DFT results

Crystal & Case & Functional & Remark & Ti 2p3/2 CLS relative to the substrate component [eV] & Initial-state term of ΔE$_B$(Ti 2p3/2) relative to the substrate line [eV] & Final-state contribution to the Ti 2p3/2 core-level shift relative to the substrate peak [eV] \\
\hline
TiN(100) (clean surface) & surface Ti atom (bonded to 5 N, and to C of the adsorbate; 0.1 Å above the adsorbate-free surface's top heavy atom) beside intact adsorbed W(CO)6, adsorption density 0.86 nm⁻² & r2SCAN ΔSCF on r2SCAN+rVV10 geometries & its lab check passed, but had no case like this & -0.03 & -0.05 & 0.02 \\